Computed values

| crystal | symmetry | case | functional | remark | result |
|---|---|---|---|---|---|
| cubic diamond (carbon) | - | Bi_C defect, charge-neutral paramagnetic centers with 1 unpaired electron, N_def = 1×10^20 cm^-3 | PBEsol (partly with r2SCAN force constants) + T-matrix and Boltzmann transport | the same calculation in r2SCAN missed its lab check; leaves out scattering by the defect's spin or reorientation; from a small supercell, whose images affect the defect strongly | mean inverse phonon lifetime at 4 THz from defect-induced force-constant changes alone 1.5 ns⁻¹; mean inverse phonon lifetime at 6 THz from defect-induced force-constant changes alone 12 ns⁻¹; mean inverse phonon lifetime at 8 THz from defect-induced force-constant changes alone 90 ns⁻¹; mean inverse phonon lifetime at 12 THz from defect-induced force-constant changes alone 260 ns⁻¹; mean inverse phonon lifetime at 16 THz from defect-induced force-constant changes alone 140 ns⁻¹; mean inverse phonon lifetime at 24 THz from defect-induced force-constant changes alone 110 ns⁻¹ |
| single Mn atom adsorbed on the Ir(111) surface at a biaxial tensile strain of 3% | - | - | RPBE | the same calculation in r2SCAN+rVV10 missed its lab check on metal adatoms | adatom adsorption energy E_ads (gas-phase atom as zero, negative if bound) -3.501 eV |
| amorphous SiO2 with 1.4 free OH per nm² | - | etch step (*O)3SiF + HF(g) + NH3(g) → (*O)2SiF2 + *OH + NH3(g) (HF breaking the Si-O back bond, with NH3 as the proton's relay), at the Si that starts bonded to F at 1.58, O at 1.62, O at 1.64 and O at 1.66 Å, whose 1.66 Å bond breaks, 1.45 nm² cell | RPBE//r2SCAN+rVV10 | r2SCAN+rVV10 missed its lab check on barriers; a barrierless path may exist; a higher saddle may lie on the way; one patch of a glass that a learned potential made; one site of one small amorphous model; the saddle covers only a later part of the step; the surface is metastable, as it has a lower form | activation energy from the adsorbed state 0.09 eV; ETS (relative to separated reactants) -0.45 eV |
| monoclinic ZrO2 | P21/c | Sc on Zr's site next to Y on Zr's site, charge -1, spin 1/2, about C1 symmetry, nucleus: O with 1 Sc at 2.15 Å, 1 Zr at 2.18 Å and 1 Y at 2.36 Å, with the most spin | HSE06 | this charge is never the stable one | ¹⁷O hyperfine coupling (Axx + Ayy + Azz)/3 -41.7 MHz; A_dip(¹⁷O) (A∥ = A_iso + 2A_dip) -125 MHz; ¹⁷O quadrupole coupling constant -15.5 MHz; asymmetry of the EFG tensor 0.22; Voronoi atomic spin population ρ 0.860 electrons; s-orbital spin population in the atom's PAW sphere 0.011 electrons |
| cubic tungsten (W) | Im-3m, no. 229 | foreign Ru atom on the (110) crystal face, unreconstructed vicinal (5 4 -1) surface, steps along [1-11], terrace width 11.6 Å, one Ru per 8.2 Å of step length, relative to Ru substituting for a surface-layer W atom at the terrace center | RPBE on rescaled PBEsol geometries | not checked against measurements | site energy of the solute embedded in the step edge in place of one tungsten atom -0.38 eV; relative energy of the solute on a first-layer W lattice site at the base of the step 0.42 eV; E_site (solute adatom attached to the step, μ_W = E_bulk per atom) -0.05 eV; terrace adatom site energy E_site (bulk reference for the extra host W atom) 0.08 eV |
| wurtzite AlN with 25% Zn and 25% Sn on the cation sublattice | - | 0 GPa, Al24Zn12Sn12N48 quasirandom supercell, single configuration | HSE06 on r2SCAN+rVV10 geometries | this method missed its lab check | calculated energy gap (counting any defect levels) 1.7 eV |
| N-doped Pca2₁ Hf0.5Zr0.5O2 with N substituting on 3.12% of the anion sublattice and compensating O vacancies on 1.56% of O sites | - | (001) thin film under -2% biaxial strain, one quasirandom Hf16Zr16O61N2 supercell | r2SCAN+rVV10 | - | volume per cation 32.71 Å3; mean polar shift of the anions from ideal fluorite positions 0.287 angstrom; average in-plane normal stress, (σ1 + σ2)/2, tension positive -10.1 GPa |
| bare Rh(111) slab | - | surface Rh atom (bonded to 9 Rh, and to Cl and W of the adsorbate; 0.2 Å above the adsorbate-free surface's top heavy atom; one of 2 alike) beside intact adsorbed WCl5, surface concentration Γ = 1.01 nm⁻² | PBEsol ΔSCF on r2SCAN+rVV10 geometries | its lab check passed, but had no case like this; includes a rearrangement of the slab; may be in another magnetic state; at best metastable, as a reacted form is lower | Rh 3d5/2 BE (vs. EF, one-point calibration to experiment) 307.04 eV; Rh 3d5/2 binding energy shift relative to the substrate peak -0.17 eV |
| F-modified Al(111) (3.6 F nm⁻² added to the bare surface) | - | recoil ejection of AlF from the surface, kick along the outward normal to the group AlF as a whole with ligands that it shared with its neighbours, which has 8 Al-Al and 1 F-Al bonds to the surface and whose Al lies 3.72 Å below the highest atom, 0.83 nm² cell at 0 K | r2SCAN molecular dynamics | not checked against measurements | estimated outward kinetic energy Ek retained by AlF after ejection by a recoil of 4.942 eV 0.12 eV; estimated outward kinetic energy Ek retained by AlF after ejection by a recoil of 5.215 eV 0.37 eV; estimated outward kinetic energy Ek retained by AlF after ejection by a recoil of 5.655 eV 0.77 eV |
| ferroelectric orthorhombic hafnium dioxide | - | (V_O + H_i) complex, charge -3, at a 3-fold site of O, C1 symmetry, local vibrational mode: the 3rd highest of 3 | HSE06 at r2SCAN's lattice | the structure may be metastable in r2SCAN | vibrational frequency in the harmonic approximation 879 cm-1 |
| shorted capacitor of wurtzite Al0.67Sc0.33N (0001) on Pt(111) and under W(110) | - | 8 cation planes thick, ordered alloy with zigzag chains of the rarer cation, fcc Pt and bcc W strained to fit the film, abrupt single-domain model | r2SCAN+rVV10 | not checked against measurements | lower principal strain of the bottom electrode to fit the film (positive if tensile) 1.3 %; higher principal strain of the bottom electrode to fit the film (positive if tensile) 1.8 %; lower principal strain of the top electrode to fit the film (positive if tensile) -4.7 %; higher principal strain of the top electrode to fit the film (positive if tensile) 3.2 % |
| cubic yttrium(III) oxide | Ia-3, no. 206 | interstitial Ru (Ru_i) diffusion, path: the lowest for long-range travel, charge +1 | HSE06 | a change of spin could lower the barrier; the supercell may bias an open shell's anisotropy; not checked against measurements | ΔP_min, lowest principal value of the transition-state elastic dipole tensor less the orientational average of the ground-state one (P > 0 for expansion) -5.0 eV; intermediate principal component of the activation elastic dipole, saddle point minus orientation-averaged ground state (positive if it expands the crystal) 7.9 eV; ΔP_max, largest principal elastic dipole of the transition state after subtracting the orientation-averaged ground-state dipole (positive for dilatation of the crystal) 9.9 eV |
| cubic gallium(III) arsenide (GaAs) | F-43m, no. 216 | Ti_Ga substitutional defect at a 30° Shockley partial with As core, Burgers vector 1/6⟨112⟩, line along ⟨110⟩, glide plane (111), core structure: glide set, with its core atoms paired along the line, one defect per 16.0 Å of line | r2SCAN | - | distance between Ti and its closest neighboring atom at the core, charge -2 2.54 angstrom; Löwdin charge on Ti at the dislocation core in charge state -2 0.91 e; local magnetic moment of Ti at the dislocation core, charge state -2 (Hirshfeld partitioning) 0.86 Bohr magnetons; lowest-energy site to core center distance (q = -2) 1.9 angstrom; excess Voronoi volume, in the undecorated dislocation core, of the lowest-energy site for defect charge -2 8.0 % |
| an extra Ti atom in hydrogenated amorphous silicon carbonitride (SiCN:H) with 21% H | - | charge 0, mean over cells | DD-PBE0 on r2SCAN geometries | not checked against measurements; the glass is a bond-switching model; a saddle is unconfirmed; the guest binds to a flaw of the glass in some cells; an electronic state is unsure; a lower path may be missing | diffusion barrier for 10 Å of travel starting at the global-minimum site 4.20 eV |
| Ge on Si's site near the interface of nitrided SiO2 on the polar faces of 4H-SiC | - | Si-face 4H-SiC(0001)/nitrided SiO2 interface 1, 3.2 Å on the 4H-SiC side | HSE06 | one site in one model; shallow levels aren't counted | energetically favoured defect charge q throughout the energy gap of 4H-SiC 0.00 e |
| a 2-atom Sn cluster on 4H-SiC(0001), with one H on each top Si atom | - | lowest form found, unreacted with the surface | r2SCAN+rVV10 | this method missed its lab check | energy gain per atom on clustering of isolated adatoms (positive if clustering is favourable) 0.92 eV; energy required to detach a single atom from the cluster onto the bare surface as an isolated adatom 1.85 eV; Eb/n relative to isolated gas-phase atoms (positive = bound) 1.44 eV |
| (111)-oriented polar orthorhombic Hf0.5Zr0.5O2 (space group Pca2_1) between short-circuited (0001)-oriented ruthenium electrodes | - | 6 cation planes thick, ordered alloy, hcp Ru strained to fit the film, abrupt single-domain model, polarization counted from cubic fluorite, with Mo in place of all the outermost cations and 1 O added for each outermost cation at its top interface | TASK on r2SCAN+rVV10 geometries | not checked against measurements; rough, as the potential in the film isn't linear | difference in average electron barrier height of the two interfaces (polarization up minus down) -0.14 eV |
| tetragonal molybdenum disilicide (MoSi2) | I4/mmm, no. 139 | (001) cleavage through a layer of interstitial O, C11b, O areal density 2.44 atoms/nm², i.e. 1 per 4 primitive cells of the cleavage plane, no net charge, cleavage between layers separated by 1.33 Å, symmetric Si termination | RPBE on rescaled r2SCAN geometries | not checked against measurements | change in relaxed work of separation per O atom (bulk-to-surface segregation energy, negative if embrittling) -4.02 eV; relaxed (W_sep − W_sep,pure)/W_sep,pure -35.5 %; relaxed W_sep (total for the two surfaces) 2.80 J/m2 |
| S on Si's site near the interface of pseudomorphic Si0.75Ge0.25 on Si(001) | - | 2.1 Å into the Si from interface 1, at a site bonded to 4 Si | r2SCAN | one site in one model; the same calculation in HSE06 missed its lab check | E(+1/0) − EV, with EV of Si0.75Ge0.25 0.39 eV |
| amorphous HfO2 on amorphous In3GaZn2O8 | - | O atom (bonded to 1 Ga at 1.94 Å, 2 In at 2.20 to 2.24 Å and 1 Hf at 2.37 Å; 4.3 Å from the defect's centre; 1.1 Å into the amorphous In3GaZn2O8 from the interface) at an O vacancy (charge +2; 0.5 Å into the amorphous In3GaZn2O8 from the interface) in a stack | PBEsol ΔSCF on HSE06 geometries | atoms' shifts narrowly missed their lab check; one small model of the interface; includes a wider rearrangement of the stack | O 1s CLS vs. the same atom with the defect absent 0.59 eV; O 1s core-level shift in the initial-state approximation, with respect to the same atom in the absence of the defect 0.46 eV; final-state term of ΔEB(O 1s) relative to the same atom in the defect-free model 0.13 eV |
| gas-phase ligand exchange B(CH3)3 + Si(CH3)3(N(CH3)2) → B(CH3)2(N(CH3)2) + Si(CH3)4 | - | - | transition-state theory with Eckart tunneling on PW6B95-D3(BJ)//ωB97X-D3(BJ) | not checked against measurements | log₁₀[k∞(100 °C)/(cm³ molec⁻¹ s⁻¹)] -36.8; log₁₀[k∞(200 °C)/(cm³ molec⁻¹ s⁻¹)] -32.6; log₁₀[k∞(300 °C)/(cm³ molec⁻¹ s⁻¹)] -29.8; log₁₀[k∞(400 °C)/(cm³ molec⁻¹ s⁻¹)] -27.8 |
| free-standing fluorite (Fm-3m) CeO2(111) slab with 5 cation layers | - | each face with 3 O exchanged for NH per 51 Å² | r2SCAN+rVV10 | not checked against measurements | effective coordination number (ECoN) of cation layer 1, counted from the surface (average of the two surfaces) 7.0; effective coordination number (ECoN) of cation layer 2, counted from the surface (average of the two surfaces) 8.0; effective coordination number (ECoN) of cation layer 3, counted from the surface (average of the two surfaces) 8.0 |
| atomic C on the Al-terminated Al3Ti(110) surface | - | 1.4 C atoms/nm², most stable site | rev-vdW-DF2 | - | maximum host-atom displacement Δr_max 0.21 angstrom; energy cost of distorting the host lattice 0.27 eV |
| wurtzite gallium(III) nitride | - | (P_N + P_N) complex, charge +1, spin 1/2, about Cs symmetry, nucleus: Ga with 4 N at 1.93 to 1.95 Å, 5.04 Å from the atom with the most spin, mean of 2 alike | PBEsol on HSE06 geometries | this charge is never the stable one; the isotropic part lacks core polarization | isotropic hyperfine parameter a(⁶⁹Ga) 9.27 MHz; ⁶⁹Ga anisotropic hyperfine parameter b (A∥ = a + 2b) 3.18 MHz |
| the reaction Co(tmeda)Cl2* → Co(CH3N(CH3)CH2CHN(CH3)CH3)Cl2* + H* on Co(0001) | - | tmeda: tetramethylethylenediamine | rev-vdW-DF2 | this method missed its lab check; a bond is so stretched that an adsorbate may be little more than its pieces; the barrier may be far too high, as the path may not begin at the reactant's lowest pose; it probably has a faster way to split; further bonds break past the saddle | activation energy (Ea) relative to the adsorbed reactant state 2.69 eV |
| SiH2(NEt2)2 adsorbed on fluorinated β-Ga2O3(010), with 2.9 terminal F and 8.7 bridging F per nm² | - | molecular adsorbate, areal density 0.49 nm⁻² | r2SCAN+rVV10 | the surface is metastable, as it has a lower form | q_ads (Bader, net) 0.56 e; adsorption-induced vacuum level shift -0.96 eV |
| cubic trimolybdenum silicide (Mo3Si) | Pm-3n, no. 223 | freestanding 1.16-nm-thick (100)-oriented thin film, 9 atomic planes ending in Mo/Si at each surface, along whichever <100> direction in the film plane conducts better, 300 K | PBEsol on rescaled r2SCAN geometries | not checked against measurements | ballistic electrical conductance per unit transverse length 12.3 G₀/nm; ballistic conductance normalised to cross-sectional area 0.823 ×10¹⁵ S/m²; bulk-normalized ballistic conductance per area 1.02; conductivity relative to bulk at the same constant relaxation time 0.838 |
| a shorted capacitor of wurtzite Al0.67Sc0.33N (0001) between Mo(110) electrodes | - | 8 cation planes thick, ordered alloy with zigzag chains of the rarer cation, bcc Mo strained to fit the film, single domain, with 1/3 O added for each outermost cation at its top interface, polarized toward the top interface | r2SCAN+rVV10 | not checked against measurements; an interface reacted | n-type Schottky barrier shift at the top interface with respect to the stoichiometric case -0.18 eV |
| a-SiOCN containing 11 at.% H (Si40O40N18C10H14 cell) | - | reaction Si-O + HCl → Si-Cl + H-O of one molecule with one Si-O bond, single site chosen for a low-energy TS and product: bond length 1.63 Å, Si under attack bound to 4 O, departing O bound to 2 Si with a bond angle of 144° | transition-state theory on r2SCAN+rVV10 | not checked against measurements; the glass is a bond-switching model; may be several orders of magnitude too high; no tunnelling or back reaction | log10 rate coefficient (s⁻¹, molecule already at the bond, 25 °C) -3.8; log₁₀ k_eff (effective rate per bond in s⁻¹, equilibrium with 1 bar gas, 25 °C) -3.8 |
| amorphous phase of In-Ga-Zn-O with 2:1:1 cation stoichiometry | - | O atom (neighbours Ga at 1.92 Å (which has 5 O), In at 2.06 Å (4 O), Zn at 2.07 Å (4 O), Zn at 2.08 Å (4 O); 3.68 Å from the defect) at an O vacancy holding one H (charge 0; as H on metal; the missing O was bonded to 3 In and 1 Zn; nearest metals In at 2.0 Å, In at 2.1 Å, In at 2.4 Å, Zn at 2.5 Å and Zn at 3.5 Å) | LAK on r2SCAN geometries | a learned potential made the glass; it may ionize in a larger cell; this form is never the stable one in HSE06 | s-orbital spin population in the atom's PAW sphere 0.005 electrons; p-orbital spin population in the atom's PAW sphere 0.052 electrons |
| the reaction HCOOH* → COOH* + H* on Ru(0001) precovered with 1.3 hfac per nm² | - | 1.59 nm² cell, hfac: hexafluoroacetylacetonate | harmonic transition-state theory on r2SCAN+rVV10//rev-vdW-DF2 | the same calculation in rev-vdW-DF2 missed its lab check on clean surfaces' barriers | log10 of the reverse rate coefficient in s⁻¹ per surface site at 300 °C, for unit coverages of the reacting species 5.6 |
| free-standing 6-cation-layer (100) slab of body-centred tetragonal P42/mnm ZnO | - | orientation referred to a 5.5 Å × 5.5 Å × 3.3 Å cell, 2×1 periodic cell, after adsorption of 2 H2O per 36 Å² on each face | r2SCAN+rVV10 | not checked against measurements; sensitive to the arrangement of H; the k-mesh can miss a band edge | depth of the bulk conduction band minimum below the mean vacuum level of the two faces 4.49 eV |